Simulation summary

HfS₈Sn₃ [P3̄m1] / rVV10 / highest zone-centre vibration of the computed cell 318.2 cm⁻¹ / energy of mixing from HfS2 and SnS2 in the P-3m1 structure 46.73 meV/atom
A15 niobium-germanium / r2SCAN / highest zone-centre vibration of the computed cell 195.8 cm⁻¹
lithium iodide [Fm3̄m] / r2SCAN / highest zone-centre vibration of the computed cell 143.5 cm⁻¹
Ga6Te3Se2S, sheet / PBE / highest zone-centre vibration of the computed cell 285.0 cm⁻¹
zinc-blende GeSi [F4̄3m] / GFN1-xTB (tight binding) / highest zone-centre vibration of the computed cell 332.6 cm⁻¹ / energy of mixing from Si and Ge in the Fd-3m structure -50.89 meV/atom
Cs2SnCl2I4 [I4/mmm] / PBEsol / highest zone-centre vibration of the computed cell 267.6 cm⁻¹
Al₃GaO₆ [Pm] / PBEsol / highest zone-centre vibration of the computed cell 809.2 cm⁻¹ / energy of mixing from Al2O3 and Ga2O3 in the R3m structure -19.84 meV/atom
H₆HgNa₂Zn [Fm3̄m] / PET-MAD-S 1.6 (machine-learned potential) / highest zone-centre vibration of the computed cell 1453 cm⁻¹
CGe₂Si₆Sn₃ [P3] / PBEsol / highest zone-centre vibration of the computed cell 655.0 cm⁻¹ / energy of mixing from Si2SnGe and Si2SnC in the P31m structure 27.21 meV/atom
HfO₈Ti₃ [I4̄2m] / PBEsol / highest zone-centre vibration of the computed cell 788.4 cm⁻¹
CdMg₃Se₄ [P4̄3m] / PBE / highest zone-centre vibration of the computed cell 289.9 cm⁻¹
AlGaPt [F4̄3m] / r2SCAN / highest zone-centre vibration of the computed cell 276.0 cm⁻¹ / energy of mixing from PtGa2 and PtAl2 in the Fm-3m structure -8.165 meV/atom